Calculated properties

gaseous Mo(CO)4(OH2), name: aquatetracarbonylmolybdenum / ωB97X-D3(BJ) / max. bond angle C-Mo-O 162 °
gaseous Mo(CO)4(OH2)⁻, doublet, anion of: aquatetracarbonylmolybdenum / ωB97X-D3(BJ) / max. bond angle C-Mo-O 180 °
gaseous Mo(CO)5(OH2)⁺, doublet, cation of: aquapentacarbonylmolybdenum / ωB97X-D3(BJ) / max. bond angle C-Mo-O 180 °
gaseous Mo(CO)5(OH2), name: aquapentacarbonylmolybdenum / ωB97X-D3(BJ) / max. bond angle C-Mo-O 179 °